## amorphous InGaZnO4 (cooled at 3 K/ps), O atom (neighbours Ga at 1.94 Å (which has 5 O), Zn at 2.01 Å (4 O), In at 2.06 Å (4 O); 2.79 Å from the defect) at an O vacancy (charge 0; the missing O was bonded to 1 Ga and 2 Zn; nearest metals Ga at 1.4 Å, Zn at 1.8 Å, Zn at 1.9 Å, Ga at 2.9 Å and Ga at 3.0 Å)
r2SCAN results
remark: such values missed their lab check; a learned potential made the glass; the sign means little, as η is near 1
oxygen-17 quadrupolar coupling C_Q: 4.58 MHz
η$_{Q}$: 0.95